Simulation summary

PdAuSn2 (space group #164), under uniaxial strain of +2% in the [0001] direction | DFT-LDA | density of states within about 0.2 eV of the Fermi level 0.332 states/eV per atom | mean Fermi velocity 9.857 10⁵ m/s
YAl2 (space group Fd-3m), -0.5% biaxial strain in the (001) plane | r²SCAN | density of states within about 0.2 eV of the Fermi level 0.529 states/eV per atom
Ta3W2Al5 (space group #123) | GGA-PBEsol | density of states within about 0.2 eV of the Fermi level 0.572 states/eV per atom
L12 TiPd3 (space group #221) | GGA-PBE (remark: doubtful) | density of states within about 0.2 eV of the Fermi level 0.369 states/eV per atom